| Compound | Symmetry | Theory | D(E) averaged from about 0.2 eV below to about 0.2 eV above E_F [states/eV per atom] |
|---|---|---|---|
| SrPd2BiP | I4mm | GGA-PBEsol | 0.427 |
| orthorhombic In2GaNAs2 | Imm2, No. 44 | r²SCAN | 0.038 |